{"compound": "Y5CuIn4", "space_group": "P4/mmm", "method": "BLYP", "remark": "doubtful: it includes the strain energy of another functional's geometry", "heat of formation [eV/atom]": -0.4}
{"compound": "IrAgCu2Al4", "space_group": "P3m1", "method": "DFT (PBEsol)", "heat of formation [eV/atom]": -0.4}
{"compound": "InGa7Te2Se6", "space_group": "P3m1", "method": "BLYP+D3(BJ)", "remark": "doubtful: it includes the strain energy of another functional's geometry", "heat of formation [eV/atom]": -0.5}
{"compound": "CsCoS2", "space_group": "Immm", "method": "DFT (PBEsol)", "heat of formation [eV/atom]": -0.7}
{"compound": "MgY3Ga2", "space_group": "P4/mmm", "method": "DFT (PBEsol)", "heat of formation [eV/atom]": -0.5}
{"compound": "PdNi2", "space_group": "C2/m", "method": "PET-OMat-S (machine-learned potential)", "heat of formation [eV/atom]": 0.0}
{"compound": "CoNiS3", "space_group": "R-3", "method": "r2SCAN meta-GGA", "heat of formation [eV/atom]": -0.4}
{"compound": "Zr2IrNi3Si4", "space_group": "P-4m2", "method": "PET-OMat-S (machine-learned potential)", "heat of formation [eV/atom]": -0.8}
{"compound": "Sc6ZnS2", "space_group": "P-62c", "method": "PET-OMat-S (machine-learned potential)", "heat of formation [eV/atom]": -0.8}
{"compound": "La2Rh4PtBi3", "space_group": "P-4m2", "method": "HSE06 hybrid DFT", "heat of formation [eV/atom]": -0.7}
{"compound": "Ba2ZnAsBi", "space_group": "Cmc2_1", "method": "SG4", "remark": "doubtful: it includes the strain energy of another functional's geometry", "heat of formation [eV/atom]": -0.8}
{"compound": "TaNb4MoC3", "space_group": "Cm", "method": "HSE06 hybrid DFT", "remark": "doubtful: it includes the strain energy of another functional's geometry", "heat of formation [eV/atom]": -0.6}
{"compound": "CaMg5ZnCu", "space_group": "C2/c", "method": "DFT (PBEsol)", "heat of formation [eV/atom]": -0.1}
{"compound": "NbAu7", "space_group": "Fm-3m", "method": "PET-OMat-S (machine-learned potential)", "heat of formation [eV/atom]": 0.1}
{"compound": "C7H6N4Se", "space_group": "P-1", "method": "DFT-LDA", "remark": "doubtful: it includes the strain energy of another functional's geometry", "heat of formation [eV/atom]": 0.1}
{"compound": "TiCr2B4", "space_group": "Immm", "method": "RPA@r²SCAN", "heat of formation [eV/atom]": -0.7}
{"compound": "Cd5PbS3Se3", "space_group": "P3m1", "method": "PBEsol+D3(BJ)", "remark": "doubtful: it includes the strain energy of another functional's geometry", "heat of formation [eV/atom]": -0.5}
{"compound": "Ru2RhNi2Ti5", "space_group": "R-3m", "method": "DFT (PBEsol)", "heat of formation [eV/atom]": -0.6}
{"compound": "CoFe2Si", "space_group": "Fm-3m", "method": "r2SCAN meta-GGA", "remark": "doubtful", "heat of formation [eV/atom]": -0.2}
{"compound": "In2Al4N3P3", "space_group": "Cm", "method": "r2SCAN meta-GGA", "heat of formation [eV/atom]": -0.7}
{"compound": "Mn5Pt", "space_group": "P-62m", "method": "TPSS", "remark": "doubtful: it includes the strain energy of another functional's geometry", "heat of formation [eV/atom]": 0.0}
{"compound": "Ti5V", "space_group": "Amm2", "method": "vdW-DF2", "remark": "doubtful: it includes the strain energy of another functional's geometry", "heat of formation [eV/atom]": 0.1}
{"compound": "CdH12TeO9", "space_group": "R3", "method": "DFT (PBEsol)", "heat of formation [eV/atom]": -1.1}
{"compound": "La2Pd2Au3", "space_group": "C2/m", "method": "MACE-MPA-0 (machine-learned potential)", "heat of formation [eV/atom]": -0.8}